Calculated properties

Pt diffusion along the (10-11)[1-210] symmetric tilt grain boundary in hcp Ru
functional: RPBE
remark: the same calculation in r2SCAN missed its lab check
activation energy for migration of the Pt–vacancy pair on Ru sites along [1-210]: 1.90 eV
activation energy for migration of the Pt–vacancy pair on Ru sites along [10-1-2]: 2.46 eV